Computed values

Task: estimate the r2SCAN+rVV10 result for the reaction H2O(g) → OH* + H* (dissociative adsorption; OH goes to the In atom and H to the N atom) at two bonded surface atoms (bare In and bare N) on clean InN(112̄0) surface (1.40 nm² cell).
Answer: length of the new O-In bond in the product 2.02 Å and length of the new H-N bond in the product 1.02 Å

Task: estimate the LAK on r2SCAN geometries result for a Ga atom (bonded to 4 O; 3.77 Å from the defect) at interstitial H (charge -1; as H on metal; nearest metals Ga at 1.7 Å, In at 2.2 Å, Ga at 2.8 Å, Zn at 2.9 Å and In at 3.0 Å) in In-Ga-Zn oxide (amorphous, 2:3:1 metal atomic ratio) (remark: such values missed their lab check; a learned potential made the glass; usually not the lowest form at this charge; includes a lasting rearrangement of the glass).
Answer: quadrupole coupling C_Q of ⁷¹Ga 17.7 MHz

Task: estimate the PBE0-D3(BJ)//ωB97X-D3(BJ) result for the ligand-exchange pathway from MoH₃Cl₂ + BH₃ to MoH₄Cl + BH₂Cl in the gas phase (remark: not checked against measurements).
Answer: reaction enthalpy at 298 K 52.5 kJ/mol

Task: estimate the collision-limit rate theory on PBE0-D3(BJ)//ωB97X-D3(BJ) result for the protolysis CoCl₂ + HN(CH₃)₂ → Co(N(CH₃)₂)Cl + HCl (gas phase) (remark: the same calculation in ωB97M-V missed its lab check on rates; no saddle was found, and the real rate may be far lower; the pair may be trapped as a complex).
Answer: log10 of an upper bound on the rate constant in cm³ molecule⁻¹ s⁻¹ (100 °C, high-pressure limit) -19.5, log10 of an upper bound on the rate constant in cm³ molecule⁻¹ s⁻¹ (200 °C, high-pressure limit) -17.3, log10 of an upper bound on the rate constant in cm³ molecule⁻¹ s⁻¹ (300 °C, high-pressure limit) -15.8 and log10 of an upper bound on the rate constant in cm³ molecule⁻¹ s⁻¹ (400 °C, high-pressure limit) -14.7